First-principles data

WMo2Al [Ama2]
functional: EAM (force field)
atomic volume: 16.5 Å³/atom

Mg2C [Fm-3m], +1.5% biaxial strain in the (001) plane
functional: vdW-DF3-opt1
atomic volume: 13.6 Å³/atom

ordered Mg0.5Zn0.5O [R3m]
functional: PET-MAD-S 1.6+D3(BJ) (machine-learned potential)
atomic volume: 11.7 Å³/atom

Li2MgGeSe2S2 [C2]
functional: r²SCAN+SOC
atomic volume: 22.6 Å³/atom